DFT results

DFT-PBEsol run on K2FeNiCl6 (C2) finished: volume per atom = 26.2 Å^3/atom
PET-MAD-S 1.6 (machine-learned potential) run on PdTl2Br2Cl4 (I4/mmm) finished: volume per atom = 27.5 Å^3/atom